Computed values

ZrSnO4 (Cmmm) by r2SCAN meta-GGA → first-step weight loss due to O2 release 11.7 %